Calculations on Rb2HgI2Cl2 (P21/m) with r2SCAN+rVV10 yield an E_hull of 0.0 meV per atom, a cohesive energy (E_coh) of 2.58 eV per atom, a D_calc of 4.56 g/cm3 and a spin-orbit-corrected formation energy per atom of -1.446 eV per atom.